r2SCAN run on Ac1 Mo6 S8 (R-3, no. 148) finished: theoretical energy gap = 0.00 eV
r2SCAN run on As4 Hf3 Nb1 Si4 (Pmma, no. 51) finished: theoretical energy gap = 0.00 eV
r2SCAN run on Bi25 O40 Ru1 (R3, no. 146) finished: theoretical energy gap = 1.50 eV
r²SCAN+rVV10 run on ordered Rb2Te0.5Se0.5 (P21/m, no. 11) finished: theoretical energy gap = 2.26 eV
HSE06 run on As7 Be8 Eu1 Ge1 Na7 O32 (C2, no. 5) finished: theoretical energy gap = 2.18 eV
r²SCAN+rVV10 run on Bi4 Mg1 S7 (Cm, no. 8) finished: theoretical energy gap = 1.12 eV
HSE06 run on Cs1 Cu1 O3 Sn1 (C2/c, no. 15) finished: theoretical energy gap = 2.17 eV
optB86b-vdW run on As3 Sr2 Y2 (R-3m, no. 166) finished: theoretical energy gap = 0.00 eV
DD-r²SCANH with spin-orbit coupling run on ZnAlSbTe (Pmn21) finished: theoretical energy gap = 2.15 eV
r2SCAN run on ordered Ge0.5Si0.5 (I-4m2, no. 119) finished: theoretical energy gap = 0.52 eV; vs experimental value: Ge0.5Si0.5 (alloy, amorphous): optical gap 1.45 eV (film, hydrogenated a-Si,Ge:H, about 50 at.% Ge, glow discharge, Tauc plot)
r2SCAN run on Ni6RhZn3Ga2 (P1) finished: theoretical energy gap = 0.00 eV
HSE06 run on Be3 Se4 Zn1 (I-42m, no. 121) finished: theoretical energy gap = 3.52 eV